Computed values

F6SnTl2 (P-3m1) by r2SCAN → electron effective mass mn* (density of states) 0.96 m₀, NC (300 K) 2.4e+19 cm^-3, energy of the next conduction band above the lowest one 1.92 eV, hole eff. mass 3.1 m₀, hole DOS effective mass 20 m₀, Nv at 300 K 2.2e+21 cm^-3
Br4CaYb (Cmmm) by r2SCAN+rVV10 → electron effective mass mn* (density of states) 0.64 m₀, NC (300 K) 1.3e+19 cm^-3, energy of the next conduction band above the lowest one 0.18 eV, VB1–VB2 splitting 0.00 eV
CsO6PaU (Imma) by r2SCAN → electron effective mass mn* (density of states) 19 m₀, NC (300 K) 2.1e+21 cm^-3, energy of the next conduction band above the lowest one 0.00 eV, hole eff. mass 4.8 m₀, hole DOS effective mass 8.4 m₀, Nv at 300 K 6.1e+20 cm^-3
Cl6LiPb2Rb (R3) by r2SCAN+rVV10 → electron effective mass mn* (density of states) 3.3 m₀, NC (300 K) 1.5e+20 cm^-3, energy of the next conduction band above the lowest one 0.13 eV, hole eff. mass 0.87 m₀, hole DOS effective mass 0.83 m₀, Nv at 300 K 1.9e+19 cm^-3
Ge3H (R-3m) by r2SCAN+rVV10 → electron effective mass mn* (density of states) 0.22 m₀, NC (300 K) 2.6e+18 cm^-3, energy of the next conduction band above the lowest one 0.50 eV, hole eff. mass 0.41 m₀, hole DOS effective mass 1.5 m₀, Nv at 300 K 4.6e+19 cm^-3
LaO5Pu (C2/c) by r2SCAN → electron effective mass mn* (density of states) 5.5 m₀, NC (300 K) 3.2e+20 cm^-3, ΔE to next CB (same spin) 0.00 eV, hole eff. mass 2.7 m₀, hole DOS effective mass 4.4 m₀, Nv at 300 K 2.3e+20 cm^-3
O5Sc2Si (I41/amd) by r2SCAN → electron effective mass mn* (density of states) 0.81 m₀, NC (300 K) 1.8e+19 cm^-3, energy of the next conduction band above the lowest one 1.22 eV, hole eff. mass 2.1 m₀, hole DOS effective mass 3.7 m₀, Nv at 300 K 1.8e+20 cm^-3
C6H4N3Cl (P-1) by r2SCAN+rVV10 → electron effective mass mn* (density of states) 7.3 m₀, NC (300 K) 4.9e+20 cm^-3, energy of the next conduction band above the lowest one 0.16 eV, hole eff. mass 4.5 m₀, hole DOS effective mass 6.8 m₀, Nv at 300 K 4.4e+20 cm^-3